DFT results

| Formula | System | Method | Remark | Quadrupole coupling C_Q of ¹⁷O [MHz] |
|---|---|---|---|---|
| low-density a-InGaZnO4 (ρ = 5.53 g/cm³) | O atom (bonded to 2 Ga and 1 Zn; 3.44 Å from the defect) at interstitial H (charge -1; as a hydroxyl; nearest metals Zn at 2.4 Å, Zn at 2.4 Å, Ga at 2.5 Å, In at 2.9 Å and Ga at 2.9 Å) | HSE06 on r2SCAN geometries | such values missed their lab check; a learned potential made the glass; metals trap two of the electrons, and in HSE06 such forms are almost never as stable as charge +1; includes a lasting rearrangement of the glass | 4.80 |